First-principles data

1. Al2CuAg2Ir (space group P-4m2, tetragonal): DFT-PBEsol cell volume per atom 17 Å^3/atom
2. wurtzite MgO, +1.12% shear strain between [1-100] and [11-20]: DFT-PBEsol calculated band gap 3.4 eV [lab value: unstrained MgO (rock-salt, Fm-3m): band gap = 8.0 eV (approximate value)]
3. Zn3Mg4O7 (space group R-3m, rhombohedral), +1.2% biaxial strain in the (0001) plane: DFT (r2SCAN) cell volume per atom 10 Å^3/atom
4. Al2S3 (space group R-3c, rhombohedral), +1% biaxial strain in the (0001) plane: SevenNet-l3i5 (machine-learned potential) strain energy 2.158 meV atom⁻¹, mean biaxial stress (tension positive) 1.943 GPa